According to PET-OMat-S (machine-learned potential), RuCo3Si8 (Cmmm) (at 4 GPa) has a volume of 13.2 Å³/atom.
According to LC-ωPBE, Ga5Al3TeSe7 (P3m1) (-0.75% biaxial strain in the (0001) plane) has a calculated minimum direct band gap of 5.910 eV.
At the GAM level, In3B2As5 (Imm2) (-1.5% biaxial strain in the (100) plane) shows a volume of 22.3 Å³/atom.
At the DFT-PBEsol level, InAlS3 (R3c) (+2% biaxial strain in the (0001) plane, other dimensions held) (remark: without LO-TO splitting) shows a highest-frequency Γ mode without LO–TO splitting of 340 cm^-1.
According to DFT-PBEsol, Co4 Cu1 Pd1 (No. 174) has a crystal density of 9.915 g/cm3, an average nearest-neighbor distance of 2.490 angstrom, a length of lattice vector a of 4.372 angstrom, a cell parameter along the c axis of 4.105 angstrom and a ⟨d⟩ from the Pd site to its 12 NNs of 2.537 angstrom.
According to optB88-vdW, Cu8 Ni2 Rh1 Ru1 (No. 139) (remark: doubtful) has a net magnetization of 0.05 μB per atom.
According to r2SCAN+D3(BJ), Nb1 Re1 S6 V1 (No. 8) has a N(E) within ~0.2 eV of EF of 0.439 states/eV per atom.
According to DFT-PBEsol, Ag3 Al3 Co2 (No. 123) (at 7.5 GPa) has a length of lattice vector a of 2.971 angstrom, a cell parameter along the c axis of 12.09 angstrom, a crystal density of 8.129 g/cm3, an average nearest-neighbor distance of 2.505 angstrom, a shortest center-to-vertex distance in the Al coordination polyhedron of 2.364 angstrom and a largest Al–ligand distance in the first coordination shell of 3.228 angstrom.